Calculated properties

ScNiAl (Imma) | DFT (r2SCAN) | total magnetic moment per atom 0.0 μ_B/atom
alpha-gallium germanium telluride | r2SCAN+D4 | total magnetic moment per atom 0.0 μ_B/atom